| crystal | symmetry | system | method | remark | result |
|---|---|---|---|---|---|
| Hg4S3Te | I-42m | +2.4% biaxial strain in the (001) plane, other dimensions held | DFT (PBE) | - | energy relative to the unstrained structure 10.09 meV per atom; average in-plane stress (tensile positive) 2.139 GPa |
| HfZr3Se8 | C2/m | -1.2% uniaxial strain along [100] | DFT (r2SCAN) | - | energy relative to the unstrained structure 0.806 meV per atom; uniaxial normal stress (compression negative) -0.779 GPa |
| Nb2O5 | Cmmm | +2.4% uniaxial strain along [100], other dimensions held | WC | - | energy relative to the unstrained structure 8.343 meV per atom; uniaxial normal stress (compression negative) 7.853 GPa |
| Lu2Si2O7 | Fd-3m | +0.5% uniaxial strain along [110] | DFT (r2SCAN) | - | energy relative to the unstrained structure 0.220 meV per atom; uniaxial normal stress (compression negative) 1.856 GPa |
| LiFeP2O7 | P21 | -2% uniaxial strain along [001] | SevenNet-l3i5 (machine-learned potential) | not the ground state | energy relative to the unstrained structure 1.417 meV per atom; uniaxial normal stress (compression negative) -1.813 GPa |
| Mg2Zn3O5 | Cm | -1% biaxial strain in the (001) plane | DFT (r2SCAN) | - | energy relative to the unstrained structure 1.145 meV per atom; average in-plane stress (tensile positive) -1.450 GPa |
| In2GaAlS5O | Cm | -3.6% uniaxial strain along [010] | DFT (PBEsol) | - | energy relative to the unstrained structure 10.10 meV per atom; uniaxial normal stress (compression negative) -4.813 GPa |
| Cd4SSe2Te | P3m1 | +1.5% biaxial strain in the (0001) plane | DFT (r2SCAN) | - | energy relative to the unstrained structure 2.926 meV per atom; average in-plane stress (tensile positive) 1.177 GPa |